First-principles data

Compound & Case & Functional & Remark & Result \\
\hline
H_Co in CoSi$_{2}$(110) (top surface layer, Co/Si-terminated) & H against the vacancy wall, formation of the vacancy counted & rev-vdW-DF2 & this method missed its lab check on pure metals & substitution energy (H taken from gaseous ½ H2, Co returned to ferromagnetic solid Co) 1.06 eV; segregation energy (from the like site 3.8 Å deep, negative if this site is favored) -1.33 eV \\
single Ta_N substitution in the top atomic plane of the N-terminated (10$\bar{1}$1) surface of ε-TaN & off-site relaxation of Ta & r2SCAN+rVV10 on rescaled rev-vdW-DF2 geometries & the same calculation in rev-vdW-DF2 missed its lab check on pure metals & substitution energy (Ta taken from solid Ta, N returned to gaseous NH3 minus 3/2 H2) 4.10 eV \\
W-for-N substitution at one site 2.1 Å below the TiN(100) surface & off-site relaxation of W & r2SCAN+rVV10 on rescaled rev-vdW-DF2 geometries & the same calculation in rev-vdW-DF2 missed its lab check on pure metals; run without spin, though it may be magnetic; metastable, as a structure with a displaced host atom lies over 1 eV lower & substitution energy (W taken from solid W, N returned to gaseous NH3 minus 3/2 H2) 11.85 eV; segregation energy (from the like site 4.3 Å deep, negative if this site is favored) 0.29 eV \\
substitutional Hf at a lattice site 2.0 Å below the ferromagnetic Ni(111) surface & - & BEEF-vdW on rescaled rev-vdW-DF2 geometries & the same calculation in rev-vdW-DF2 missed its lab check on pure metals & substitution energy (Hf taken from solid Hf, Ni returned to ferromagnetic solid Ni) -1.45 eV; segregation energy (from the like site 4.0 Å deep, negative if this site is favored) -0.30 eV \\
Zr in place of one Al atom 2.1 Å below the Al/Co-terminated CoAl(110) surface & - & rev-vdW-DF2 & this method missed its lab check on pure metals & substitution energy (Zr taken from solid Zr, Al returned to solid Al) 0.59 eV; segregation energy (from the like site 4.1 Å deep, negative if this site is favored) -0.28 eV \\
Li on Ta's site in amorphous TaC & mean over sites & PBEsol on r2SCAN geometries & not checked against measurements; a learned potential made the glass & substitution energy (against bulk Li and bulk Ta) 1.79 eV \\
Zn_Si in TiSi(210) (top surface layer, Si/Ti-terminated) & b < c < a setting & rev-vdW-DF2 & this method missed its lab check on pure metals & substitution energy (Zn taken from solid Zn, Si returned to solid Si) 1.49 eV; segregation energy (from the like site 5.0 Å deep, negative if this site is favored) 0.31 eV \\
Pt substituting for one Ni atom at a depth of 5.0 Å in Ni/Si-terminated NiSi(010) & crystal axes b, a, c in order of increasing length & rev-vdW-DF2 & this method missed its lab check on pure metals & substitution energy (Pt taken from solid Pt, Ni returned to ferromagnetic solid Ni) -0.16 eV \\
I-for-Si substitution at one site 4.5 Å below the Si-terminated hexagonal MoSi$_{2}$(10$\bar{1}$1) surface & - & rev-vdW-DF2 & this method missed its lab check on pure metals & substitution energy (I taken from gaseous HI minus ½ H2, Si returned to solid Si) 4.22 eV \\
Pt in place of one Zr atom 4.6 Å below the Si-terminated ZrSi2(021) surface & axes c < a < b, Pt relaxes off the site & r2SCAN+rVV10 on rescaled rev-vdW-DF2 geometries & the same calculation in rev-vdW-DF2 missed its lab check on pure metals & substitution energy (Pt taken from solid Pt, Zr returned to solid Zr) 2.89 eV \\
Rh_Ni defect 1.4 Å beneath the Al-terminated (100) surface of NiAl & - & r2SCAN+rVV10 on rescaled rev-vdW-DF2 geometries & the same calculation in rev-vdW-DF2 missed its lab check on pure metals; the clean slab may be magnetic & substitution energy (Rh taken from solid Rh, Ni returned to ferromagnetic solid Ni) -0.81 eV \\
single Br_Si substitution in the top atomic plane of the Si-terminated (021) surface of C49-TiSi$_{2}$ & cell axes a < c < b, Br moves off the lattice site on relaxation & rev-vdW-DF2 & this method missed its lab check on pure metals; the real surface would probably be partly covered by its own adatoms & substitution energy (Br taken from gaseous HBr minus ½ H2, Si returned to solid Si) -1.66 eV; segregation energy (from the like site 5.4 Å deep, negative if this site is favored) -4.40 eV \\
substitutional Li on the Ta site in amorphous Ta$_{39}$Al$_{14}$N$_{47}$ & mean value over the sites sampled & r2SCAN & not checked against measurements; a learned potential made the glass & substitution energy (against bulk Li and bulk Ta) 0.24 eV \\